DFT results

| Formula | Method | Remark | Result |
|---|---|---|---|
| rhombohedral germanium telluride (11-20) on a cubic barium zirconate (110) substrate, fit 2 | r²SCAN+rVV10 | - | work of separation 0.611 J/m²; shortest distance across 1.92 Å; interface dipole 1.47 eV |
| Fddd Ag2SO4(001) on R-3m Ba3V2O8(0001) | r²SCAN+rVV10 | - | work of separation 0.483 J/m²; shortest distance across 2.82 Å; interface dipole 1.13 eV |
| fcc aluminum (100) on a trigonal lanthanum oxyselenide (01-11) substrate | r²SCAN+rVV10 | this method failed a lab check: work of separation | work of separation 0.834 J/m² |
| tetragonal yttrium tetraboride (100) on a rhombohedral PtTe (0001) substrate | r²SCAN+rVV10 | - | work of separation 1.69 J/m²; shortest distance across 2.22 Å; contact potential -0.923 eV |
| fcc palladium (111) on a rhombohedral Sr3P2O8 (0001) substrate | r²SCAN+rVV10 | this method failed a lab check: work of separation | work of separation 0.724 J/m² |
| rock-salt potassium fluoride (100) on an antiperovskite K3OI (100) substrate | r²SCAN+rVV10 | - | work of separation 0.538 J/m²; shortest distance across 2.65 Å; interface dipole -0.614 eV |
| indium (101) coating on potassium chloride (110) | r²SCAN+rVV10 | this method failed a lab check: a work of adhesion's change between two substrates | work of separation 0.310 J/m²; work of adhesion (at most twice the metal's surface energy) 0.311 J/m²; contact angle 113 degrees |
| monoclinic niobium diantimonide (10-1) on a hexagonal tungsten mononitride (0001) substrate | r²SCAN+rVV10 | - | work of separation 2.73 J/m²; shortest distance across 2.66 Å; contact potential -0.374 eV |
| hexagonal Ta2GaC (0001) on an orthorhombic V2B3 (010) substrate | r²SCAN+rVV10 | - | work of separation 5.23 J/m²; shortest distance across 2.55 Å; contact potential 1.05 eV |
| palladium (111) coating on C-terminated molybdenum monocarbide (0001) | r²SCAN+rVV10 | - | work of separation 4.93 J/m²; work of adhesion (at most twice the metal's surface energy) 3.78 J/m²; contact angle 0 degrees; spacing 1.52 Å |
| tetragonal Y2BiO2 (101) on a hexagonal magnesium telluride (10-10) substrate | r²SCAN+rVV10 | this method failed a lab check: work of separation | work of separation 0.831 J/m² |
| hexagonal niobium nitride (10-11) on an orthorhombic Sr2Sn (001) substrate | r²SCAN+rVV10 | this method failed a lab check: work of separation | work of separation 1.57 J/m² |
| fcc gold (110) on a monoclinic arsenic trisulfide (010) substrate | r²SCAN+rVV10 | this method failed a lab check: work of separation | work of separation 0.803 J/m² |
| tetragonal Ba3In2O6 (001) on an orthorhombic strontium zirconate (010) substrate | r²SCAN+rVV10 | - | work of separation 2.63 J/m²; shortest distance across 2.11 Å; interface dipole -1.20 eV |
| cubic Ca3SnO (100) on a tetragonal hafnium oxide (001) substrate | r²SCAN+rVV10 | - | work of separation 1.37 J/m²; shortest distance across 2.01 Å; interface dipole -1.25 eV |
| P6/mmm TaB2(0001) on Pna21 ZnSiN2(010) | r²SCAN+rVV10 | this method failed a lab check: work of separation | work of separation 3.30 J/m² |